crystal	symmetry	system	method	result
cubic LaAlO3	Pm-3m	[001] axis strained uniaxially by -1%	DFT (PBEsol)	strain energy E_s 1.045 meV per atom; uniaxial stress (+ tensile, − compressive) -3.092 GPa
Cd2 Se1 Te1	R3m	biaxially strained by -2% in the (0001) plane	bond-order (force field)	strain energy E_s 5.237 meV per atom; ⟨σ_∥⟩ (tension positive) -1.470 GPa
B2 Ga3 N1 P4	R3m	+2.25% [0001]/[11-20] shear strain	DFT-LDA	strain energy E_s 1.552 meV per atom; stress in shear 1.521 GPa
Hf1 N4 Ti3	P4/mmm	biaxially strained by +1.5% in the (100) plane	MACE-MPA-0 (machine-learned potential)	strain energy E_s 6.589 meV per atom; ⟨σ_∥⟩ (tension positive) 6.771 GPa
β-Sn3N4	-	[0001] axis strained uniaxially by -1%	DFT (PBE)	strain energy E_s 1.164 meV per atom; uniaxial stress (+ tensile, − compressive) -2.164 GPa
SnGeSiN4	Pm	+1% uniaxial strain along [100], other dimensions held	DFT (PBEsol)	strain energy E_s 0.597 meV per atom; uniaxial stress (+ tensile, − compressive) 1.776 GPa
Pt2AuAg	P2/m	+1.8% shear strain between [010] and [001]	EAM (force field)	strain energy E_s 0.829 meV per atom; stress in shear 0.947 GPa
Al7 As2 P3 Sb2	R3m	biaxially strained by -3% in the (0001) plane	WC	strain energy E_s 21.19 meV per atom; ⟨σ_∥⟩ (tension positive) -4.691 GPa
Ba2ZrTiO6	P4/mmm	+2% biaxial strain in the (001) plane	MACE-MPA-0+D3(BJ) (machine-learned potential)	strain energy E_s 10.77 meV per atom; ⟨σ_∥⟩ (tension positive) 5.913 GPa
K1 La1 Te2	R-3m	[1-100] axis strained uniaxially by +2%	MACE-MPA-0 (machine-learned potential)	strain energy E_s 2.247 meV per atom; uniaxial stress (+ tensile, − compressive) 0.909 GPa
half-Heusler HfNiSn	F-43m	-3% uniaxial strain along [111]	optB88-vdW	strain energy E_s 9.501 meV per atom; uniaxial stress (+ tensile, − compressive) -5.405 GPa
Al1 O3 Sc1	R32	biaxially strained by +1.5% in the (10-10) plane	DFT (PBE)	strain energy E_s 4.783 meV per atom; ⟨σ_∥⟩ (tension positive) 5.096 GPa